Computed values

| formula | space group | theory | average QTAIM atomic volume of Zr [Å³] | average QTAIM atomic volume of C [Å³] | average QTAIM atomic volume of I [Å³] |
|---|---|---|---|---|---|
| Zr6CI12 | R-3 | r2SCAN+rVV10 | 15.5 | 15.7 | 42.4 |